post-perovskite NaZnF3 (Cmcm), neutral H interstitial, 30-atom cell by ωB97X (remark: doubtful) -> M<sub>tot</sub> per cell 0.000 μB, largest local spin magnetic moment μ<sub>spin</sub> 0.000 μB
orthorhombic InGa<sub>4</sub>P<sub>4</sub>Sb (100) surface (Imm2), t<sub>film</sub> = 4.0 Å by DFT-r2SCAN -> specific surface energy 0.55 J m-2